First-principles data

compound  symmetry  case  theory  remark  A_iso(¹³⁹La) [MHz]  anisotropic ¹³⁹La hyperfine coupling constant b (A∥ = a + 2b) [MHz]
hexagonal La2O3  P-3m1  Hf on La's site next to a vacancy of La, charge -1, spin 1/2, about C1 symmetry, nucleus: La with 7 O at 2.35 to 2.77 Å, 2.5 Å from the atom with the most spin  DD-PBE0 on HSE06 geometries  this charge is never the stable one; not fully relaxed; the isotropic part lacks core polarization  36.8  17.0
ZrSiO4  I41/amd  La on Zr's site next to a vacancy of O, charge +2, spin 1/2, about C1 symmetry, nucleus: La with 7 O at 2.28 to 2.44 Å, part of the defect, 4.85 Å from the atom with the most spin  HSE06  the defect's images may have set the spin's place; the isotropic part lacks core polarization  12.8  7.84
monoclinic HfO₂  -  (Ta_Hf–La_Hf) defect complex, charge +1, spin 1/2, about C1 symmetry, nucleus: La with 7 O at 2.29 to 2.42 Å, part of the defect, 2.35 Å from the atom with the most spin  HSE06  the isotropic part lacks core polarization  123  39.2